| Formula | System | Theory | Remark | Result |
|---|---|---|---|---|
| the aqueous cleavage of the Si-N bond of Si(CH2SiH3)(OH)2-NHSiH3 (a cluster model of SiCN) by F⁻ with NH4⁺ | 3 further explicit waters, etchant at 1 mol/L, its parts already together, associative path | PBE0-D3(BJ)/SMD//B3LYP-D4 | this method missed its lab check; ωB97M-V's Si-N barriers are far below those from measured etch rates | Gibbs free energy barrier at 25 °C (largest rise from the reactants or any preceding minimum) 53.5 kJ mol⁻¹; log10 of the reaction rate per bond in 1/s from the Eyring equation at 25 °C with the preassociated etchant complex at 1 M 3.4 |
| aqueous cleavage of the Si-N bond of Si(OPO(OH)2)(OH)2-NHSiH3 (a cluster model of nitride in phosphoric acid) by HO2⁻ (keeping its O-O bond) | associative pathway, 3 additional explicit waters, etchant concentration 1 mol/L | r²SCAN-D4/SMD//B3LYP-D4 | this method missed its lab check; ωB97M-V's Si-N barriers are far below those from measured etch rates | Gibbs free energy barrier at 25 °C (largest rise from the reactants or any preceding minimum) 44.9 kJ mol⁻¹; log10 of the reaction rate per bond in 1/s from the Eyring equation at 25 °C with 1 M etchant 4.9 |
| hydrolytic cleavage of the silicon–carbon bond of the low-k organosilicate model compound Si(CH3)(OH)2-CH3 by H3O⁺ in aqueous acid | 1 M etchant, 3 more waters treated explicitly, direct channel with no intermediate adduct, distinct from the lowest-lying path found | r²SCAN-D4/SMD//B3LYP-D4 | this method missed its lab check; probably too high, as the hydronium must stay beside the bond | Gibbs free energy barrier at 25 °C (largest rise from the reactants or any preceding minimum) 160.3 kJ mol⁻¹ |
| HF2⁻-mediated Si–O bond scission in aqueous SiF3-OZr(OH)3 (a molecular model of zirconium silicate) | associative pathway, 3 additional explicit waters, etchant concentration 1 mol/L | ωB97M-V/C-PCM//B3LYP-D4 | this method missed its lab check; the metal has fewer neighbors than in many solids, so may react far more easily than its film; the metal may hold too few waters; forms with a further bridge, which can be much lower, were left out | Gibbs free energy barrier at 25 °C (largest rise from the reactants or any preceding minimum) 51.2 kJ mol⁻¹; log10 of the reaction rate per bond in 1/s from the Eyring equation at 25 °C with 1 M etchant 3.8 |
| the aqueous cleavage of the Ge-O bond of Ge(GeH3)(OH)2-OGeH3 (a cluster model of germanium's native oxide) by OH⁻ | 3 further explicit waters, etchant at 1 mol/L, associative path | r²SCAN-D4/SMD//B3LYP-D4 | this method missed its lab check | Gibbs free energy barrier at 25 °C (largest rise from the reactants or any preceding minimum) 27.2 kJ mol⁻¹; log10 of the reaction rate per bond in 1/s from the Eyring equation at 25 °C with 1 M etchant 8.0 |
| the aqueous cleavage of the Ge-H bond of Ge(GeH3)3-H (a cluster model of germanium) by HF with H3O⁺ | 3 further explicit waters, etchant at 1 mol/L, its parts already together, direct path with no adduct | PBE0-D3(BJ)/SMD//B3LYP-D4 | this method missed its lab check; ωB97M-V's barriers for Ge and SiGe are far above those from measured etch rates | Gibbs free energy barrier at 25 °C (largest rise from the reactants or any preceding minimum) 131.7 kJ mol⁻¹; log10 of the reaction rate per bond in 1/s from the Eyring equation at 25 °C with the preassociated etchant complex at 1 M -10.3 |
| the aqueous cleavage of the Ge-O bond of Ge(OH)3-OGe(OH)3 (a cluster model of GeO2) by HF2⁻ | 2 further explicit waters, etchant at 1 mol/L, associative path | PBE0-D3(BJ)/SMD//B3LYP-D4 | this method missed its lab check | Gibbs free energy barrier at 25 °C (largest rise from the reactants or any preceding minimum) 22.5 kJ mol⁻¹; log10 of the reaction rate per bond in 1/s from the Eyring equation at 25 °C with 1 M etchant 8.9 |
| aqueous cleavage of the Si-O bond of Si(OH)3-OC(O)CH3 (a cluster model of deposited SiO2) by HF with H3O⁺ | 3 additional explicit water molecules, 1 M preassociated etchant, associative pathway | LC-ωPBE-D3(BJ)/SMD//B3LYP-D4 | this method missed its lab check | Gibbs free energy barrier at 25 °C (largest rise from the reactants or any preceding minimum) 52.2 kJ mol⁻¹; log10 of the reaction rate per bond in 1/s from the Eyring equation at 25 °C with the preassociated etchant complex at 1 M 3.6 |